We ran r2SCAN on K4Li2AlGaP4 in I222, orthorhombic and found that its formation energy per atom is -0.74 eV per atom.
We ran PBEsol on YbNi2P2 in I4/mmm, tetragonal and found that its density of states within about 0.2 eV of the Fermi energy is 0.848 states/eV per atom.
We ran r2SCAN on Cu3GeO4 (010) in Pmn2_1, orthorhombic (10.9 Å film) and found that its net magnetization is 0.12 μ_B/atom.
When Sc substituting for Ta (site 1 of 2) in SrTa4O11 in P6322 (1 in 8) is calculated with HSE06 (remark: doubtful: it includes the strain energy of another functional's geometry), the substitutional energy is 5.52 eV.
When the point defect V_Ru^{0} (next to 3 Ga and 6 U) in URuGa in P31m, trigonal (27-atom cell, from the pure elements) is calculated with LDA (remark: doubtful: it includes the strain energy of another functional's geometry), the defect formation enthalpy ΔH_f is 0.52 eV.
We ran DD-RSH-CAM on Na substituting for Cu in chalcopyrite CuGaSe2 in I-42d (1 in 8) and found that its calculated width of the largest electronic gap close to E_F is 1.801 eV and its calculated energy of the lowest unoccupied state relative to the highest occupied state is 1.801 eV. In experiments on undoped CuGaSe2 (chalcopyrite, I-42d), the band gap is 1.7 eV (298 K).
When Sr4Cu2Al3 in C2/m is calculated with PBEsol, the incompressibility is 31 GPa.
When the point defect In_Pb in PbClBr in Pnma, orthorhombic (1 in 8) is calculated with r²SCAN+rVV10 (remark: doubtful), the calculated width of the largest electronic gap close to E_F is 1.576 eV.
We ran GAM on V3Cu2 (001) in I4/mmm, tetragonal (13.7 Å film) and found that its calculated energy gap is 0.00 eV.
We ran PBEsol+D3 on In4GaP4As (100) in I-4m2, tetragonal (8.2 Å film) and found that its electron affinity χ is 3.92 eV.
We ran PBEsol on a (010) film of AgIn5 (about 13 Å thick) and found that its unit-cell edge length a is 4.525 Å, its b-axis lattice constant is 4.529 Å, its average nearest-neighbor distance is 3.153 Å and its thickness between the outermost atoms is 11.44 Å.
We ran HSEsol on the point defect Co_Mn in Y3Mn2Ni7 in C2/m, monoclinic (1 in 6) and found that its density of states within about 0.4 eV of the Fermi energy is 0.396 states/eV per atom, its spin polarization near the Fermi level is -21.63 %, its total spin magnetic moment of the cell is 24.23 μB and its largest single-site spin moment (m_max) is 3.817 μB.
When Cs2IBr3 in Cm, monoclinic is calculated with CAM-B3LYP (remark: doubtful: the step to a band edge, which was taken from another method's bands, may not hold here), the calculated energy gap is 5.92 eV.
We ran SevenNet-l3i5 (machine-learned potential) on a neutral Ge vacancy (site 2 of 15) in SnGe15 in R3m (48-atom cell, Sn-rich) and found that its defect formation enthalpy ΔH_f is 1.66 eV.
When Al5P4Sb in Cm is calculated with EV93 (remark: doubtful), the electron effective mass m* is 0.37 m₀.
When a neutral Se vacancy (next to 1 Cd and 3 Zn) in CdHgZn6Se8 in P-42m (32-atom cell, from the pure elements) is calculated with HSE06 (remark: doubtful: it includes the strain energy of another functional's geometry), the defect formation enthalpy ΔH_f is 3.25 eV.
We ran WC on the point defect Na_Ir in rutile IrO2 (1 in 8) (remark: doubtful: it includes the strain energy of another functional's geometry) and found that its substitutional energy is 0.01 eV.
We ran HISS on Ba2Pt2In (100) in C2/c, monoclinic (10.1 Å film) and found that its calculated energy gap is 0.00 eV.
When BaSr3Ni2O8 in Amm2, orthorhombic is calculated with r2SCAN, the density of states within about 0.4 eV of the Fermi energy is 0.729 states/eV per atom, the spin polarization near the Fermi level is -20.29 % and the largest single-site spin moment (m_max) is 0.539 μB.
We ran HSE06 on the (110) surface of CaZr4Zn5 in P4/mmm (4.7 Å film) and found that its calculated energy gap is 0.00 eV.
When Ca3Ag2AuPSb2 in Amm2, orthorhombic is calculated with PET-OMat-S (machine-learned potential), the formation energy per atom is -0.69 eV per atom.
When Pb substituting for Ru in Ba2LaRuO6 in R-3 (1 in 4) is calculated with HISS (remark: not the ground state), the calculated width of the largest electronic gap close to E_F is 2.836 eV, the calculated energy of the lowest unoccupied state relative to the highest occupied state is 0.000 eV, the total spin magnetic moment of the cell is 10 μB and the largest single-site spin moment (m_max) is 1.995 μB.
When Hf3Mn2Fe (110) in P4/mmm, tetragonal (8.8 Å film) is calculated with PBEsol, the work function is 4.41 eV.
When a neutral Rh interstitial in Y3IrRhPtZn3 in P3 (27-atom cell, from the pure elements) is calculated with PBEsol, the defect formation enthalpy ΔH_f is 1.40 eV.